tetragonal Nb₃MoRu₂ in #123, neutral ruthenium antisite on the niobium site (14-fold site), 24-atom host supercell / rMS-RPBEl / DOS within ~0.4 eV of E_F 0.810 states/eV per atom
monoclinic SiO₂ in #15, vanadium substituting for silicon (site 1 of 2), 4.17% V substitution / DD-r2SCANH / calculated widest band gap in the vicinity of the Fermi level 6.784 eV / calculated E_LUMO − E_HOMO 6.784 eV / total magnetization of the cell 1 Bohr magnetons / max. atomic spin moment m_s 0.948 Bohr magnetons; vs experimental value: undoped SiO2 (phase not stated): band gap = 9.0 eV (300 K)
tetragonal Sc₅Ru₄In in #123 / MACE-MPA-0 (machine-learned potential) / volume 18 A^3/atom
rhombohedral Cd₂Zn₃Se₅ in #160, (11-20) face, d_slab = 8.2 Å / r2SCAN+D3(BJ)-ATM / E_surf 0.4 J m-2